Calculated properties

Q: What does r2SCAN meta-GGA give for ThTiO4 in I41/a?
A: The net magnetic moment is 0.00 μB per atom.

Task: estimate the HSE06 hybrid DFT result for Lu2RuO6 in P-1.
Answer: formation energy -2.36 eV per atom

Task: estimate the r2SCAN meta-GGA result for BaBiAs₂(001) surface in C2/m, #12.
Answer: surface energy 0.29 J/m²

Task: estimate the HSE06 hybrid DFT result for Ni₆Co₂Mn₆MoO₂₄ in P-3, #147.
Answer: computed least direct gap 2.60 eV, density 5.85 g/cm³ and energy above competing phases 41 meV/atom

Task: estimate the r2SCAN+rVV10 result for rock-salt LaAs.
Answer: density 6.03 g/cm³, energy above competing phases -270 meV/atom, cohesive energy 5.48 eV/atom and states at Fermi level 0.02 per eV per atom
As measured, it has a cohesive energy of 5.384 eV per atom (heats of formation).

Q: What does r2SCAN+rVV10 give for the (010) surface of CsRbCu4F12 in P21?
A: The surface energy is 0.60 J/m².

Q: What does r2SCAN meta-GGA give for CrRu₂Rh₂ in Cmcm, #63?
A: The density is 11.33 g/cm³, the energy above competing phases is 35 meV/atom, the cohesive energy is 5.45 eV/atom and the states at Fermi level is 0.64 per eV per atom.

Task: estimate the r2SCAN meta-GGA result for In₃Ti₂N₅ in P3, #143.
Answer: density 6.21 g/cm³ and energy above competing phases 72 meV/atom

Q: What does r2SCAN+U give for NiTeO₄(001) surface in P2₁/c, #14?
A: The surface energy is 1.14 J/m².

Task: estimate the r2SCAN meta-GGA result for DyZr₃N₂ in P6₃/mmc, #194 (remark: 4f moments left out).
Answer: largest atomic moment 0.28 μB, magnetisation 0.00 T, size of the spin polarisation at Fermi level 0.00 % and lead of parallel spins over the best other order -4.7 meV per magnetic atom

Task: estimate the r2SCAN meta-GGA result for the (112) surface of Ca2TiTcO6 in P21/c.
Answer: surface energy 1.39 J/m²

Task: estimate the r2SCAN meta-GGA result for TaNb₄Ni₄P₄(521) surface in I4/m, #87 (spin polarization neglected).
Answer: surface energy 2.27 J/m²

Q: What does r2SCAN+rVV10 give for CoPt₂IrTe₆ in R3m, #160?
A: The volume is 23.2 Å³ per atom.

Q: What does G0W0 from HSE06 with spin-orbit coupling give for AgSbSe in P-1?
A: The inversion energy by G0W0 (negative if inverted) is 0.10 eV and the margin of the class by G0W0 is 0.10 eV.

Q: What does r2SCAN meta-GGA give for Sr₂RuNbO₆ in P6₃/mmc, #194?
A: The shear modulus is 70 GPa and the Young's modulus is 185 GPa.

Task: estimate the r2SCAN+rVV10 result for SiTeS₄ in P-1, #2.
Answer: density 2.87 g/cm³, energy above competing phases 101 meV/atom and cohesive energy 3.55 eV/atom